Simulation summary

Compound & Symmetry & Method & Remark & Atomic volume [A^3/atom] \\
\hline
In$_3$Se$_4$ & R-3m, No. 166 & DFT-LDA & - & 24 \\
Y3Sc3C2 & C2 & PET-OMAD-S (machine-learned potential) & - & 22 \\
ordered HgSe$_{0.5}$Te$_{0.5}$ & Pmn2$_1$, No. 31 & SevenNet-0 (machine-learned potential) & - & 34 \\
ZrIrSi & Pnma, No. 62 & r²SCAN & - & 16 \\
LaNiRhSn$_2$ & P4/nmm, No. 129 & PET-OMat-S (machine-learned potential) & - & 21 \\
NbCoPb & F-43m, No. 216 & DFT-LDA & - & 18 \\
CoNiCuAl$_2$ & P3m1, No. 156 & vdW-DF2 & - & 14 \\
Ba8Cu3Au3Zn2 & Fmm2 & r²SCAN & - & 34 \\
Nb$_{10}$Ge$_7$ & P-31m, No. 162 & MACE-MPA-0 (machine-learned potential) & - & 17 \\
ScPd6PbGe & P-6 & SCAN+rVV10 & - & 16 \\
melilite-type Ba$_2$CuGe$_2$O$_7$ & - & MACE-MPA-0 (machine-learned potential) & - & 17 \\
NiGaF6 & R-3 & GGA-PBEsol & doubtful & 11 \\
K$_3$Na$_3$BiSb & Cm, No. 8 & GGA-PBEsol & - & 36 \\
WNbCr$_2$C$_3$ & Cm, No. 8 & r²SCAN & doubtful & 11 \\
In$_5$SbTe$_9$ & P31m, No. 157 & rev-vdW-DF2 & - & 32 \\
Al$_6$B$_2$N$_2$As$_5$P & P1, No. 1 & r²SCAN & - & 17 \\
Hf$_2$NiGe$_2$ & C2/m, No. 12 & MACE-MPA-0 (machine-learned potential) & - & 17 \\
TaRu3Si2 & P4/mmm & HISS & - & 13 \\
Ca$_6$Mg$_2$N & Fm-3m, No. 225 & PET-OMat-S (machine-learned potential) & - & 31 \\
HfTiZr$_2$Ni$_2$Si$_6$ & Cm, No. 8 & r²SCAN & - & 16 \\
monoclinic Bi4 S1 Se1 Te1 & P2$_{1}$/m, no. 11 & GFN1-xTB (tight binding) & doubtful: it relaxed to a cell whose proportions differ from the given one's by over 8% & 28 \\
Sc$_3$Au$_3$ZnSn$_2$ & Amm2, No. 38 & r²SCAN & - & 20 \\
Ba2Sr2Zn & I4/mmm & GGA-PBEsol & - & 45 \\
BiAs3Te3 & Cm & SG4 & - & 27 \\
AlB$_3$N$_3$P & Imm2, No. 44 & rev-vdW-DF2 & - & 15 \\
MgYScPd$_3$ & I4/mmm, No. 139 & r2SCAN+D3(BJ) & - & 18 \\
NbCrMo$_4$ & P2/m, No. 10 & N12 & - & 15 \\
Ba$_3$Al$_2$Bi$_4$ & C2/m, No. 12 & GGA-PBEsol & - & 35 \\
V$_2$MoB$_4$ & Immm, No. 71 & PET-OMat-S (machine-learned potential) & - & 9 \\
PbAl$_2$SnO$_6$ & Amm2, No. 38 & r²SCAN & - & 11 \\
ordered Sn$_{0.6}$Si$_{0.1}$Ge$_{0.3}$ & Imm2, No. 44 & GGA-PBEsol & - & 29 \\
HfCoAl2 & Cmcm & GGA-PBEsol & - & 15 \\